First-principles data

[ωB97M-V//ωB97X-D3(BJ)] gas-phase dissociative electron attachment e⁻ + HfF4(NCMe) → HfF4⁻ + MeCN, NCMe: acetonitrile (remark: not checked against measurements): thermochemical threshold Eth(0 K) = 0.44 eV
[B2GP-PLYP-D3(BJ)//ωB97X-D3(BJ)] gas-phase dissociative ionization e⁻ + SnH3(SMe) → SnH3 + SMe⁺ + 2 e⁻ (remark: not checked against measurements): thermochemical threshold Eth(0 K) = 12.04 eV